Q: What does ωB97M-V//r2SCAN+rVV10 give for the reaction O-H* + Hf(NMe2)4 → O-Hf(NMe2)3* + HNMe2 (Hf(NMe2)4 = tetrakis(dimethylamido)hafnium) at a full inhibitor layer of benzenethiol (bound by PhSH + OH* → C6H5S* + H2O; 4.2 per nm²) on amorphous HfO₂ surface with an OH density of 6.7 nm⁻² (1.19 nm² periodic slab model) (remark: not checked against measurements; from a constrained structure, not a true saddle; one patch of a glass that a learned potential made)?
A: The TS energy relative to separated reactants is 2.02 eV, the Ea from the adsorbed state is 2.85 eV and the ΔE‡ shift of the TS level by the inhibitor (inhibited − uninhibited, best site on each) is 4.15 eV.

Task: estimate the HSE06 on r2SCAN+rVV10 geometries result for polar orthorhombic (Pca21) Hf0.5Zr0.5O2 with La on 6.25% of the cation sites and compensating vacancies on 1.56% of the O sites ((111) film at +2% biaxial strain, one quasi-random Hf15Zr15La2O63 cell) (remark: not checked against measurements).
Answer: calculated energy band gap (counting any defect levels) 5.03 eV

Task: estimate the B2GP-PLYP-D3(BJ)//ωB97X-D3(BJ) result for gaseous ZrI3 (name: zirconium triiodide) (remark: not checked against measurements).
Answer: adiabatic ionisation energy 7.23 eV

Q: What does r2SCAN ΔSCF give for an O atom (neighbours Ga at 1.85 Å (which has 4 O), Ga at 2.04 Å (5 O), Ga at 2.19 Å (5 O), In at 2.19 Å (7 O)) in amorphous InGaZnO₄ quenched at 3 K/ps (pristine, quenched model 7) (remark: not checked against measurements; a learned potential made the glass)?
A: The O 1s binding energy relative to the average for oxygen in the defect-free film is -0.21 eV.

Q: What does r2SCAN+rVV10 give for the reaction Si-O + HF → Si-F + H-O of one molecule with one Si-O bond in organosilicate glass (SiCOH) with one methyl group to three Si (modelled as Si30C10O55H30) (at one 1.61 Å bond picked as typical, with the attacked Si bonded to 4 O, and the leaving O to 2 Si at an angle of 132° to the bond, at the transition state) (remark: the glass is a bond-switching model; the highest of 2 saddles)?
A: The net Bader charge of the silicon atom under attack is 3.28 e, the Bader effective charge of the departing O atom is -1.56 e, the net atomic charge of the molecule's F from Bader analysis is -0.80 e and the net Bader charge on the transferring H is 0.69 e.

Q: What does DFT-r2SCAN give for an H atom (neighbours Zn at 1.82 Å (which has 4 O), In at 1.90 Å (5 O); nearest O at 2.48 and 2.49 Å) at interstitial H (charge -1; as H on metal; nearest metals Zn at 1.8 Å, In at 1.9 Å, Zn at 2.8 Å, Ga at 3.0 Å and Zn at 3.2 Å) in amorphous phase of In-Ga-Zn-O with 1:2:1 cation stoichiometry (remark: such values missed their lab check, which had only other elements; a learned potential made the glass; usually not the lowest form at this charge; includes a lasting rearrangement of the glass)?
A: The ²H quadrupole coupling constant C_Q is 0.031 MHz and the quadrupolar asymmetry is 0.82.

Q: What does PBE0-D3(BJ) on r2SCAN+rVV10 geometries give for the reaction Si-H + H2O → Si-OH + H2 of one molecule with one Si-H bond in Si₄₄N₆₂H₂₆ supercell representing amorphous SiN:H with 20 at% H (single site chosen for low product energy, bond length: 1.48 Å, attacked Si coordination: 1 H + 3 N, leaving H coordination: 1 Si) (remark: not checked against measurements; the glass is a bond-switching model)?
A: The energy of the unreacted molecule adjacent to the bond vs. the isolated molecule and guest-free glass is -0.67 eV.

Q: What does DFT-r2SCAN give for an In atom (bonded to 5 O; 3.72 Å from the defect) at an O vacancy (charge 0; the missing O was bonded to 1 In and 2 Zn; nearest metals In at 1.7 Å, Zn at 1.7 Å, Zn at 2.6 Å, In at 3.5 Å and In at 3.6 Å) in amorphous In-Zn oxide (In:Zn = 5:1) (remark: not checked against measurements; a learned potential made the glass; with the core hole its sign may differ)?
A: The initial-state indium 1s core-electron binding energy minus its mean value in the film without defects is 0.36 eV and the initial-state contribution to the In 1s binding energy shift, referenced to the same atom with no defect present is -0.01 eV.

Task: estimate the r2SCAN+rVV10 result for a free-standing (100) slab of monoclinic (P21/c) ZrO₂ with 4 cation layers (nothing adsorbed on either face) (remark: not checked against measurements).
Answer: ⟨M–O⟩ bond length of 2-coordinated surface O atoms 1.98 Å, average Bader charge on surface O atoms bonded to 2 cations -1.21 e, ⟨M–O⟩ bond length of 4-coordinated surface O atoms 2.24 Å and average Bader charge on surface O atoms bonded to 4 cations -1.39 e

Task: estimate the RPBE//rev-vdW-DF2 result for loss of chlorine to the surface, cyclo[CH(SiCl₃)CHCHCHCH]* → cyclo[CH(SiCl₂)CHCHCHCH]* + Cl*, on Ru/Si-terminated CsCl-type RuSi(110) (remark: not checked against measurements).
Answer: surface reaction energy ΔE, each adsorbate in its own cell -0.05 eV

Task: estimate the r2SCAN with a full core hole result for an O atom (neighbours In at 2.07 Å (which has 6 O), In at 2.24 Å (6 O), In at 2.25 Å (6 O), In at 2.28 Å (6 O)) in In₂O₃ in the amorphous state (sample 4, generated by quenching, no defect introduced, smeared by 1 eV, energy axis anchored to the peak position measured for ZnO) (remark: not checked against measurements; a learned potential made the glass).
Answer: O K-edge σ_abs at peak 1 of 3 1.21 Mb, absolute height of the 2nd of 3 peaks in the oxygen K-edge absorption spectrum 0.77 Mb and σ_abs at the 3rd of 3 O K-edge peaks 0.39 Mb

Q: What does DFT-r2SCAN give for a freestanding 1.11-nm-thick (0001)-oriented thin film of MoP (P-6m2) (7 atomic planes, top and bottom surfaces terminated by molybdenum) (remark: this method missed its lab check on elements' work functions)?
A: The WF is 4.13 eV.